With r²SCAN+SOC, we obtain for n-type carriers in Bi2Ge2Te5 in R3m (remark: The undoped crystal's own electrons and holes change the coefficient by 10 μV/K or more up to 10²⁰ per cm³ at 300 K, up to 10²⁰ at 600 K and up to 10²¹ at 900 K, and the second set's often at heavier doping and lower temperature too. Those values, of which some even have their sign reversed, hang on the overlap, and on giving electrons and holes the same relaxation time. r2SCAN can close a real gap. HSE06 gives these bands no gap) a maximum PF/τ at 300 K of 12 ×10¹⁰ W/(m K² s), a maximum PF/τ at 600 K of 26 ×10¹⁰ W/(m K² s) and a maximum PF/τ at 900 K of 30 ×10¹⁰ W/(m K² s). With r2SCAN meta-GGA, we obtain for ScPtCu2 in I4/mmm a principal EFG component V_zz at the Pt site of -32.9 ×10²¹ V/m² and a platinum electric field gradient (EFG) asymmetry parameter of 0.00. With r2SCAN meta-GGA, we obtain for the 197Au Mössbauer effect in LiAuCm4O8 in Cmmm a quadrupolar splitting for Au of 2.59 mm/s, a principal EFG component V_zz at the Au site of 24.4 ×10²¹ V/m² and a gold electric field gradient (EFG) asymmetry parameter of 0.00. With r²SCAN with HSE06 band edges, we obtain for Al_Hf in barium hexafluorohafnate in Cmme (in the growth that favours it most) (remark: further charges may be stable) an energy of formation for net charge 0 with the electron chemical potential at the VBM of 1.41 eV and an energy of formation for net charge -1 with the electron chemical potential at the VBM of 4.71 eV. With r²SCAN+rVV10 shifted to the HSE06 gap, we obtain for C36H38 in P-1 an ideal PCE at 0.5 μm absorber thickness (direct transitions only) of 1.4 %. With r²SCAN+rVV10 shifted to the HSE06 gap, we obtain for KTlCuBr4 in P21/m an α_direct at λ = 589 nm of 27 per μm. With r2SCAN meta-GGA, we obtain for Ac2AgOsO8 in P-1 a principal EFG component V_zz at the Ag site of -8.57 ×10²¹ V/m², a silver electric field gradient (EFG) asymmetry parameter of 0.47, an actinium electric field gradient (EFG) asymmetry parameter of 0.24, a principal EFG component V_zz at the Os site of 24.8 ×10²¹ V/m² and an osmium electric field gradient (EFG) asymmetry parameter of 0.40. Calculations on Hf2AuGa2 in P4/mbm with r2SCAN meta-GGA yield a principal EFG component V_zz at the Au site of -6.42 ×10²¹ V/m² and a gold electric field gradient (EFG) asymmetry parameter of 0.00. With r²SCAN+SOC, we obtain for LaFe2Ga in Pmma a magnetocrystalline anisotropy constant of 0.52 MJ/m³, a MAE of 0.12 meV per magnetic atom, an anisotropy field of 2.0 T, a magnetic hardness parameter κ of 1.23 and a theoretical limit of the magnetic energy product (BH)_max of 86 kJ/m³. With HSE06 hybrid DFT, we obtain for Sr3PaO6 in R-3 a largest unsigned sphere-projected magnetic moment among oxygen sites of 0.22 Bohr magnetons. Calculations on the Si0.3125Ge0.6875–Si0.53125Ge0.34375Sn0.125 heterointerface on a (001) Ge substrate with HSE06+SOC (remark: the electron barrier from the first layer into the second missed its lab check) yield a ΔE_c (second layer relative to the first layer) of 0.000 eV, a ΔE_v (first layer relative to the second layer) of 0.080 eV and a calculated bandgap of the second layer of 0.850 eV. Calculations on Nb vacancy in Ca4Nb2O9 in P21/c (site 4e at 0.33 0.51 0.16, in the growth that favours it most) with r²SCAN with HSE06 band edges yield a formation energy with the Fermi level at midgap of 4.28 eV. With GW (G₀W₀@r²SCAN), we obtain for La2AgCuO2Se2 in P-4m2 a calculated electronic band gap of 2.53 eV. Calculations on Cu3Mo2O9 in P-1 (at 300 K) with r2SCAN meta-GGA yield a Λ_median of heat-carrying phonons of 3.0 nm and a median heat-carrier lifetime of 1.9 ps. Calculations on Pt2VGa in P4/mmm with r2SCAN meta-GGA yield a velocity of the slowest spin waves of 85 km/s. With r2SCAN meta-GGA, we obtain for AgCu2AsS4 in I-42m a hole-polaron mass m_pol of 0.42 mₑ. Calculations on O_P in monoclinic germanium phosphide (site 4i at 0.34 0 0.32) with DD-RSH-CAM (remark: further charges may be stable) yield a charge-state transition level (−1/+1) referenced to the VBM of 0.34 eV and a charge-state transition level (−1/+1) under the CBM of 0.78 eV. With r2SCAN meta-GGA, we obtain for CaAgVO4 in Pnma (at 300 K) a lattice thermal conductivity of 1.9 W/mK, a lattice contribution to thermal conductivity in the isotopically pure limit of 2.0 W/mK, a κ_L at 100 nm grain size of 1.8 W/mK, a lattice thermal diffusivity (D_lat) of 0.83 mm²/s and a heat-capacity-weighted anharmonic phonon linewidth as a percentage of frequency of 5.1. Calculations on HgZnSeS in R3m with r²SCAN+rVV10 yield a principal EFG component V_zz at the Hg site of -2.11 ×10²¹ V/m², a mercury electric field gradient (EFG) asymmetry parameter of 0.00, a magnitude of the Hg quadrupole coupling constant of 19.7 MHz and a highest ν_NQR(Hg) of 9.86 MHz. With r²SCAN+SOC, we obtain for holes in YTe2 in P4/nmm (remark: The undoped crystal's own electrons and holes change the coefficient by 10 μV/K or more up to 10²⁰ per cm³ at 300 K, up to 10²¹ at 600 K and up to 10²¹ at 900 K, and the second set's often at heavier doping and lower temperature too. Those values hang on the overlap, and on giving electrons and holes the same relaxation time. r2SCAN can close a real gap) a Seebeck coefficient S at T = 300 K and doping concentration 1e+20 cm⁻³ of 1 uV/K. With r²SCAN+rVV10, we obtain for MgHgSe2 in P3m1 a magnitude of the Hg quadrupole coupling constant of 12.6 MHz and a highest ν_NQR(Hg) of 6.32 MHz. Calculations on Al5P3Se3 in Pmm2 with r2SCAN meta-GGA yield a √⟨u²⟩ per Cartesian component for Al at 298 K of 0.092 angstrom, a √⟨u²⟩ per Cartesian component for P at 298 K of 0.085 angstrom and a √⟨u²⟩ per Cartesian component for Se at 298 K of 0.099 angstrom. With r²SCAN+SOC, we obtain for ScFeIn2 in Cmcm a scandium orbital moment m_orb for S ∥ c of -0.007 Bohr magnetons and a Sc orbital moment for magnetization along the b axis of -0.015 Bohr magnetons. Calculations on AcPdPt2Ga2 in P-3m1 with r2SCAN meta-GGA yield a principal EFG component V_zz at the Pd site of 0.83 ×10²¹ V/m², a magnitude of the Pd quadrupole coupling constant of 13.2 MHz and a highest ν_NQR(Pd) of 3.95 MHz.